Relaxed structures from a DFT study of the reaction O-H* + ZrCp(NMe2)3 → O-Zr(C5H5)(NMe2)2* + HNMe2 (first ligand exchange) on hydroxylated anatase TiO2(001), with 4.7 terminal OH per nm²

They can include metastable forms and reference structures, such as a clean host or a free molecule. Learned potentials proposed many of the starting structures, and made any amorphous part.

A slab (C9H28N2O78Ti36Zr), relaxed in r2SCAN+rVV10 with the first 63 atoms held:
154
Lattice="11.3252 0 0 0 11.3252 0 0 0 32.5" pbc="T T F"
H 8.209 0.358 6
H 1.219 0.565 6.51
H 5.074 3.08 6.616
O 7.602 0.597 6.709
H 11.316 2.146 6.725
O 0.296 0.587 6.818
O 3.492 0.589 6.821
H 3.692 1.567 6.768
H 7.426 2.144 6.76
O 11.254 3.138 6.787
O 4.137 3.077 6.883
O 7.269 3.125 6.881
O 0.017 5.879 7.621
O 3.733 5.895 7.627
O 7.56 5.909 7.598
O 11.28 9.149 7.622
O 3.805 9.166 7.598
O 7.571 9.197 7.658
Ti 11.31 4.165 8.206
Ti 3.755 10.856 8.22
Ti 7.536 10.867 8.233
Ti 3.772 4.221 8.28
Ti 7.527 4.213 8.252
Ti 11.322 10.812 8.269
Ti -0.001 7.499 8.414
Ti 3.772 7.538 8.405
Ti 7.549 7.511 8.417
O 5.666 11.151 8.643
O 1.909 3.917 8.657
O 9.411 4.004 8.693
O 9.453 11.131 8.65
O 5.644 4.198 8.778
O 5.663 7.532 8.775
O 9.434 7.519 8.785
O 1.884 7.566 8.78
O 1.871 10.9 8.752
O 3.765 3.738 10.233
O 7.541 3.722 10.218
O 11.323 3.737 10.187
O 7.551 11.246 10.197
O 11.315 11.25 10.237
O 3.781 11.277 10.204
O 3.774 7.502 10.328
O 7.546 7.479 10.333
O 11.324 7.494 10.337
Ti 1.874 3.714 10.639
Ti 9.431 3.734 10.633
Ti 5.655 11.305 10.639
Ti 9.438 11.298 10.65
Ti 5.659 3.75 10.664
Ti 1.887 7.501 10.727
Ti 5.658 7.518 10.728
Ti 9.437 7.509 10.728
Ti 1.89 11.271 10.658
O 1.876 1.839 11.058
O 5.665 1.846 11.06
O 9.434 1.844 11.06
O 1.883 5.615 11.093
O 5.657 5.631 11.125
O 9.435 5.617 11.103
O 1.894 9.389 11.119
O 5.66 9.404 11.093
O 9.427 9.398 11.096
O 5.655 11.285 12.608
O 9.422 11.3 12.646
O 1.867 3.718 12.673
O 5.66 3.725 12.691
O 9.443 3.726 12.679
O 1.886 7.498 12.689
O 5.648 7.514 12.696
O 9.449 7.521 12.661
O 1.902 11.29 12.657
Ti 1.894 9.407 13.042
Ti 5.654 9.408 13.031
Ti 9.439 9.421 13.027
Ti 5.643 1.83 13.086
Ti 1.897 1.85 13.119
Ti 9.424 1.874 13.111
Ti 1.879 5.593 13.117
Ti 5.648 5.587 13.117
Ti 9.447 5.616 13.087
O 0.001 9.398 13.427
O 3.775 9.395 13.438
O 7.548 9.388 13.422
O 7.552 1.845 13.54
O 3.766 1.862 13.528
O 7.544 5.629 13.512
O 11.321 5.593 13.533
O 11.314 1.795 13.557
O 3.773 5.61 13.568
O 5.66 1.413 14.969
O 9.43 6.064 14.973
O 1.885 9.406 14.993
O 5.665 9.445 14.982
O 9.439 9.385 14.978
O 1.887 1.661 15.098
O 9.42 1.767 15.116
O 5.688 5.774 15.106
O 1.859 5.859 15.064
Ti 0 9.394 15.343
Ti 7.547 9.393 15.334
Ti 7.555 6.077 15.448
Ti 3.777 9.375 15.366
Ti 3.796 1.378 15.542
Ti 7.519 1.418 15.51
Ti 11.309 1.427 15.514
Ti 3.758 6.022 15.538
Ti 11.306 6.086 15.504
O 3.794 7.733 16.141
O 7.514 7.748 16.116
O 7.625 11.066 16.074
O 11.309 11.081 16.1
O 0.012 7.783 16.153
O 3.75 11.008 16.164
O 7.939 4.861 16.791
O 3.713 4.934 16.919
O 11.033 5 16.879
O 4.131 2.363 16.966
O 7.103 2.423 17.001
O 0.008 2.477 17.048
H 7.363 3.39 16.982
H 3.845 3.947 16.965
H 11.197 4.018 16.993
H 8.889 4.847 17.012
H 0.592 2.212 17.77
H 2.258 1.259 17.866
H 6.724 9.622 18.04
H 5.967 5.052 18.364
H 5.085 10.119 18.513
H 8.584 11.046 18.464
Zr 5.353 1.879 18.662
H 1.995 11.036 18.668
C 2.337 0.746 18.823
C 6.136 10.172 18.794
N 6.578 0.221 18.893
C 7.991 0.263 19.215
H 8.362 1.287 19.245
C 5.879 4.36 19.186
N 3.693 0.793 19.304
H 1.63 1.208 19.539
H 7.964 3.628 19.451
H 3.709 4.436 19.643
H 6.276 9.629 19.741
C 6.929 3.606 19.759
C 4.688 4.04 19.87
H 8.193 11.117 20.189
H 3.481 10.368 20.468
C 3.778 0.097 20.574
C 6.385 2.811 20.793
C 4.997 3.083 20.862
H 4.797 0.111 20.965
H 3.114 0.543 21.331
H 6.928 2.116 21.416
H 4.296 2.632 21.547

A slab (C9H28N2O78Ti36Zr), relaxed in r2SCAN+rVV10 with the first 63 atoms held:
154
Lattice="11.3252 0 0 0 11.3252 0 0 0 32.5" pbc="T T F"
H 8.209 0.358 6
H 1.219 0.565 6.51
H 5.074 3.08 6.616
O 7.602 0.597 6.709
H 11.316 2.146 6.725
O 0.296 0.587 6.818
O 3.492 0.589 6.821
H 3.692 1.567 6.768
H 7.426 2.144 6.76
O 11.254 3.138 6.788
O 4.137 3.077 6.883
O 7.269 3.125 6.881
O 0.017 5.879 7.621
O 3.733 5.895 7.627
O 7.56 5.909 7.598
O 11.28 9.149 7.622
O 3.805 9.166 7.598
O 7.571 9.197 7.658
Ti 11.31 4.165 8.206
Ti 3.755 10.856 8.22
Ti 7.536 10.867 8.233
Ti 3.772 4.221 8.28
Ti 7.527 4.213 8.252
Ti 11.322 10.812 8.269
Ti -0.001 7.499 8.414
Ti 3.772 7.538 8.405
Ti 7.549 7.511 8.417
O 9.453 11.131 8.65
O 5.666 11.151 8.643
O 1.91 3.917 8.657
O 9.411 4.004 8.693
O 5.644 4.198 8.778
O 5.663 7.532 8.775
O 9.434 7.519 8.785
O 1.884 7.566 8.78
O 1.871 10.9 8.752
O 3.765 3.738 10.233
O 7.541 3.722 10.218
O 11.323 3.737 10.187
O 7.551 11.246 10.197
O 11.315 11.25 10.237
O 3.781 11.277 10.204
O 3.774 7.502 10.328
O 7.546 7.479 10.333
O 11.324 7.494 10.337
Ti 1.874 3.714 10.639
Ti 9.431 3.734 10.633
Ti 5.655 11.305 10.639
Ti 9.438 11.298 10.65
Ti 5.659 3.75 10.664
Ti 1.887 7.501 10.727
Ti 5.658 7.518 10.728
Ti 9.437 7.51 10.728
Ti 1.89 11.271 10.658
O 1.876 1.839 11.058
O 5.665 1.846 11.06
O 9.434 1.844 11.06
O 1.883 5.615 11.093
O 5.657 5.632 11.125
O 9.435 5.617 11.103
O 1.894 9.389 11.119
O 5.66 9.404 11.093
O 9.427 9.398 11.096
O 1.9 11.285 12.638
O 5.651 11.295 12.617
O 9.434 11.294 12.623
O 1.892 3.73 12.675
O 5.657 3.736 12.69
O 9.429 3.733 12.683
O 1.867 7.504 12.688
O 5.672 7.519 12.7
O 9.429 7.513 12.688
Ti 1.881 9.407 13.037
Ti 5.655 9.418 13.026
Ti 9.433 9.415 13.026
Ti 1.899 1.84 13.099
Ti 5.661 1.839 13.101
Ti 9.438 1.85 13.099
Ti 1.866 5.593 13.107
Ti 5.665 5.591 13.117
Ti 9.432 5.594 13.118
O 3.768 9.431 13.425
O 7.546 9.465 13.417
O 11.319 9.456 13.429
O 0.006 1.854 13.519
O 3.783 1.865 13.531
O 7.551 1.858 13.533
O 11.316 5.622 13.545
O 7.534 5.634 13.57
O 3.773 5.668 13.551
O 1.901 1.5 15.008
O 5.67 1.493 15.014
O 9.441 1.524 15.014
O 1.882 9.362 14.99
O 5.656 9.413 14.971
O 9.428 9.365 14.981
O 1.872 5.832 15.074
O 9.44 5.85 15.083
O 5.64 5.707 15.153
Ti 3.769 9.397 15.343
Ti 7.541 9.423 15.33
Ti 11.319 9.411 15.348
Ti 0.011 1.384 15.479
Ti 3.785 1.367 15.509
Ti 7.555 1.396 15.501
Ti 3.78 6.049 15.504
Ti 11.323 6.07 15.542
Ti 7.544 6.052 15.553
O 3.796 7.722 16.109
O 7.49 7.749 16.092
O 11.313 7.748 16.141
O 3.769 10.994 16.169
O 7.563 11.023 16.167
O 11.315 11.01 16.165
O 0.051 2.513 16.813
O 3.816 2.437 16.899
O 7.551 2.513 16.874
H 0.07 3.51 16.893
H 7.577 3.5 16.93
H 3.746 3.43 16.965
O 3.518 4.988 17.02
O 0.021 5.068 17.063
O 7.699 5.134 17.093
H 2.599 5.01 17.325
H 10.756 5.112 17.914
H 8.948 8.855 17.863
H 9.706 7.276 17.975
H 5.219 4.271 18.601
C 9.267 8.087 18.577
H 9.506 2.934 18.766
Zr 8.034 5.625 19.043
H 11.188 3.143 19.227
H 10.083 8.504 19.184
N 10.01 4.898 19.375
N 8.166 7.616 19.398
H 7.142 9.452 19.383
C 10.165 3.445 19.473
C 5.821 4.507 19.465
H 7.103 2.707 19.669
C 6.82 3.684 20.033
H 0.655 5.326 20.016
H 5.137 6.556 19.986
C 7.519 8.703 20.092
C 5.783 5.716 20.195
C 10.94 5.559 20.284
H 10.817 6.641 20.252
H 9.945 3.087 20.487
H 6.68 8.341 20.684
H 8.221 9.217 20.764
C 7.395 4.382 21.125
C 6.754 5.637 21.225
H 10.79 5.227 21.321
H 8.189 4.024 21.764
H 6.982 6.405 21.949

A slab (C9H28N2O78Ti36Zr), relaxed in r2SCAN+rVV10 with the first 63 atoms held:
154
Lattice="11.3252 0 0 0 11.3252 0 0 0 32.5" pbc="T T F"
H 8.209 0.358 6
H 1.219 0.565 6.51
H 5.074 3.08 6.616
O 7.602 0.597 6.709
H 11.316 2.146 6.725
O 0.296 0.587 6.818
O 3.492 0.589 6.821
H 3.692 1.567 6.768
H 7.426 2.144 6.76
O 11.254 3.138 6.788
O 4.137 3.077 6.883
O 7.269 3.125 6.881
O 0.017 5.879 7.621
O 3.733 5.895 7.627
O 7.56 5.909 7.598
O 11.28 9.149 7.622
O 3.805 9.166 7.598
O 7.571 9.197 7.658
Ti 11.31 4.165 8.206
Ti 3.755 10.856 8.22
Ti 7.536 10.867 8.233
Ti 3.772 4.221 8.28
Ti 7.527 4.213 8.252
Ti 11.322 10.812 8.269
Ti -0.001 7.499 8.414
Ti 3.772 7.538 8.405
Ti 7.549 7.511 8.417
O 9.453 11.131 8.65
O 5.666 11.151 8.643
O 1.91 3.917 8.657
O 9.411 4.004 8.693
O 5.644 4.198 8.778
O 5.663 7.532 8.775
O 9.434 7.519 8.785
O 1.884 7.566 8.78
O 1.871 10.9 8.752
O 3.765 3.738 10.233
O 7.541 3.722 10.218
O 11.323 3.737 10.187
O 7.551 11.246 10.197
O 11.315 11.25 10.237
O 3.781 11.277 10.204
O 3.774 7.502 10.328
O 7.546 7.479 10.333
O 11.324 7.494 10.337
Ti 1.874 3.714 10.639
Ti 9.431 3.734 10.633
Ti 5.655 11.305 10.639
Ti 9.438 11.298 10.65
Ti 5.659 3.75 10.664
Ti 1.887 7.501 10.727
Ti 5.658 7.518 10.728
Ti 9.437 7.51 10.728
Ti 1.89 11.271 10.658
O 1.876 1.839 11.058
O 5.665 1.846 11.06
O 9.434 1.844 11.06
O 1.883 5.615 11.093
O 5.657 5.632 11.125
O 9.435 5.617 11.103
O 1.894 9.389 11.119
O 5.66 9.404 11.093
O 9.427 9.398 11.096
O 5.659 11.3 12.635
O 9.413 11.278 12.595
O 1.895 3.727 12.67
O 5.63 3.73 12.691
O 9.435 3.722 12.685
O 1.85 7.514 12.664
O 5.685 7.518 12.696
O 9.431 7.506 12.695
O 1.89 11.294 12.662
Ti 1.869 9.418 13.039
Ti 5.681 9.419 13.035
Ti 9.423 9.401 13.037
Ti 9.403 1.826 13.068
Ti 1.876 1.872 13.096
Ti 5.679 1.852 13.113
Ti 1.864 5.623 13.088
Ti 5.677 5.6 13.122
Ti 9.43 5.579 13.13
O 3.771 9.373 13.419
O 7.549 9.431 13.445
O 11.315 9.429 13.442
O 0.002 1.831 13.503
O 7.537 1.883 13.509
O 3.771 5.644 13.519
O 11.318 5.592 13.544
O 3.755 1.801 13.552
O 7.542 5.614 13.583
O 9.445 1.291 14.918
O 1.888 6.07 14.976
O 1.887 9.369 14.989
O 5.651 9.435 14.982
O 9.436 9.427 14.995
O 5.643 1.63 15.075
O 1.861 1.769 15.115
O 5.62 5.784 15.11
O 9.458 5.823 15.096
Ti 3.774 9.378 15.317
Ti 11.286 1.395 15.441
Ti 7.55 9.401 15.393
Ti 11.315 9.412 15.368
Ti 3.77 1.419 15.486
Ti 7.578 1.373 15.532
Ti 0.011 6.092 15.517
Ti 3.764 6.073 15.45
Ti 7.551 6.033 15.577
O 3.813 7.746 16.123
O 3.719 11.079 16.059
O 7.521 7.745 16.161
O 11.303 7.782 16.167
O 7.521 10.981 16.24
O 0.078 11.064 16.154
O 10.776 2.598 16.742
O 7.899 2.481 16.768
O 3.354 4.839 16.798
H 9.799 2.627 16.883
H 0.003 4.058 16.918
O 0.348 4.998 16.895
H 3.71 3.4 17.008
H 7.669 3.968 16.952
H 2.391 4.859 16.982
O 7.543 4.976 16.976
O 3.834 2.388 17.121
H 5.561 9.89 17.977
H 1.939 0.63 18.314
H 6.281 0.112 18.382
H 0.582 1.738 18.532
H 5.56 4.522 18.511
C 5.672 10.625 18.788
H 3.336 9.291 18.913
H 7.101 2.409 18.991
C 1.336 1.159 19.072
Zr 4.027 1.78 19.191
N 4.378 11.094 19.238
C 5.47 3.87 19.368
C 6.295 2.746 19.629
H 6.238 10.14 19.596
H 0.831 0.38 19.657
C 3.566 10.001 19.722
N 2.165 2.016 19.915
H 2.626 10.361 20.139
H 0.653 3.415 20.343
C 4.527 3.972 20.409
H 3.744 4.711 20.484
H 4.09 9.436 20.507
C 5.862 2.155 20.837
C 1.373 2.766 20.859
H 6.284 1.277 21.303
C 4.756 2.902 21.313
H 0.799 2.096 21.513
H 2.01 3.389 21.484
H 4.193 2.693 22.21

A slab (C9H28N2O78Ti36Zr), relaxed in r2SCAN+rVV10 with the first 63 atoms held:
154
Lattice="11.3252 0 0 0 11.3252 0 0 0 32.5" pbc="T T F"
H 8.209 0.358 6
H 1.219 0.565 6.51
H 5.074 3.08 6.616
O 7.602 0.597 6.709
H 11.316 2.146 6.725
O 0.296 0.587 6.818
O 3.492 0.589 6.821
H 3.692 1.567 6.768
H 7.426 2.144 6.76
O 11.254 3.138 6.788
O 4.137 3.077 6.883
O 7.269 3.125 6.881
O 0.017 5.879 7.621
O 3.733 5.895 7.627
O 7.56 5.909 7.598
O 11.28 9.149 7.622
O 3.805 9.166 7.598
O 7.571 9.197 7.658
Ti 11.31 4.165 8.206
Ti 3.755 10.856 8.22
Ti 7.536 10.867 8.233
Ti 3.772 4.221 8.28
Ti 7.527 4.213 8.252
Ti 11.322 10.812 8.269
Ti -0.001 7.499 8.414
Ti 3.772 7.538 8.405
Ti 7.549 7.511 8.417
O 9.453 11.131 8.65
O 5.666 11.151 8.643
O 1.91 3.917 8.657
O 9.411 4.004 8.693
O 5.644 4.198 8.778
O 5.663 7.532 8.775
O 9.434 7.519 8.785
O 1.884 7.566 8.78
O 1.871 10.9 8.752
O 3.765 3.738 10.233
O 7.541 3.722 10.218
O 11.323 3.737 10.187
O 7.551 11.246 10.197
O 11.315 11.25 10.237
O 3.781 11.277 10.204
O 3.774 7.502 10.328
O 7.546 7.479 10.333
O 11.324 7.494 10.337
Ti 1.874 3.714 10.639
Ti 9.431 3.734 10.633
Ti 5.655 11.305 10.639
Ti 9.438 11.298 10.65
Ti 5.659 3.75 10.664
Ti 1.887 7.501 10.727
Ti 5.658 7.518 10.728
Ti 9.437 7.51 10.728
Ti 1.89 11.271 10.658
O 1.876 1.839 11.058
O 5.665 1.846 11.06
O 9.434 1.844 11.06
O 1.883 5.615 11.093
O 5.657 5.632 11.125
O 9.435 5.617 11.103
O 1.894 9.389 11.119
O 5.66 9.404 11.093
O 9.427 9.398 11.096
O 5.651 11.285 12.601
O 9.449 11.295 12.638
O 1.875 3.724 12.673
O 5.667 3.722 12.694
O 9.427 3.724 12.68
O 1.902 7.514 12.66
O 5.657 7.516 12.7
O 9.427 7.507 12.688
O 1.869 11.297 12.664
Ti 1.888 9.415 13.039
Ti 5.656 9.409 13.03
Ti 9.437 9.412 13.031
Ti 5.651 1.825 13.079
Ti 1.864 1.863 13.123
Ti 9.441 1.858 13.107
Ti 1.894 5.614 13.084
Ti 5.669 5.586 13.122
Ti 9.432 5.594 13.12
O -0.001 9.374 13.427
O 3.773 9.428 13.437
O 7.547 9.412 13.422
O 3.757 1.843 13.537
O 7.547 1.823 13.511
O 0.003 5.607 13.525
O 3.783 5.608 13.527
O 11.311 1.845 13.571
O 7.544 5.62 13.575
O 5.662 1.379 14.962
O 1.904 6.097 14.962
O 1.887 9.367 14.991
O 9.436 9.419 14.979
O 5.661 9.453 14.981
O 9.398 1.644 15.091
O 1.884 1.715 15.113
O 5.633 5.779 15.116
O 9.46 5.837 15.072
Ti 0 9.38 15.346
Ti 7.545 9.382 15.341
Ti 3.774 9.419 15.361
Ti 3.781 1.404 15.503
Ti 7.528 1.358 15.467
Ti 0.02 6.077 15.474
Ti 3.767 6.098 15.478
Ti 11.314 1.435 15.582
Ti 7.557 6.035 15.553
O 7.539 7.749 16.126
O 3.829 7.771 16.137
O 0.032 11.045 16.108
O 7.576 11.023 16.148
O 11.292 7.76 16.161
O 3.713 11.048 16.171
O 0.351 4.909 16.78
O 4.139 2.502 16.867
O 7.151 2.482 16.879
H 3.866 3.466 16.925
H 0.143 3.933 16.86
O 3.36 4.943 16.86
H 7.54 4.028 17.033
H 2.401 4.896 17.045
O 7.611 5.02 16.993
O 11.182 2.396 17.075
H 6.192 2.52 17.07
H 9.428 11.029 17.638
H 9.336 5.539 18.713
C 9.654 11.292 18.658
H 2.077 1.389 18.751
H 0.451 10.65 18.883
H 10.947 4.894 19.032
Zr 10.69 2.252 19.12
H 7.76 0.891 19.33
H 3.14 2.661 19.323
C 10.892 11.095 19.318
C 9.933 4.977 19.44
C 8.771 0.59 19.559
C 2.289 2.032 19.612
H 7.365 4.339 19.578
N 9.352 3.663 19.701
N 1.135 2.838 19.963
C 8.028 3.793 20.263
H 2.613 1.387 20.444
H 10.003 5.563 20.367
H 7.589 2.818 20.462
C 10.767 0.265 20.638
C 9.46 0.788 20.781
H 2.207 4.417 20.855
C 1.403 3.704 21.087
H 8.057 4.358 21.206
H 0.214 0.265 21.393
H 0.513 4.272 21.358
H 9.064 1.263 21.666
H 1.723 3.131 21.971
